InAu2Zr3 (P4/mmm, no. 123), W atom occupying a Zr lattice site (next to 4 Au, 4 In and 4 Zr), substituted fraction x = 1/12 by r2SCAN (remark: doubtful) -> substitution energy 2.34 eV
rocksalt SrO, Bi atom occupying a Sr lattice site, substituted fraction x = 1/16 by PBEsol (remark: doubtful) -> substitution energy 5.31 eV
B2 RhAl (Pm-3m), Li substituting for Rh, 1 in 32 by HSE06 (remark: doubtful) -> substitution energy 2.12 eV
As2S5 (Fdd2), Se substituting for S (next to 2 As), 1 in 30 by LDA (remark: doubtful: it includes the strain energy of another functional's geometry) -> substitution energy 0.30 eV